Computed values

Within RPBE, an ordinary Hf-O bond near the o-phase Hf<sub>0.5</sub>Zr<sub>0.5</sub>O<sub>2</sub>(100)/a-SiO<sub>2</sub> interface (0.2 Å into the orthorhombic Hf0.5Zr0.5O2 from interface 1, total charge 0, reaction: among the atoms of Hf-O + HF, a step that breaks Zr-O, Hf-O, Hf-O, Hf-O, Si-O and F-H and forms Zr-O, Hf-O, Hf-O, Si-F and O-H) (remark: one path at one site in one model; a more direct path may be much lower; an end point may not be fully relaxed; not checked against measurements) is found to have a ΔE<sub>TS</sub> vs. neutral site + HF(g) of 1.37 eV.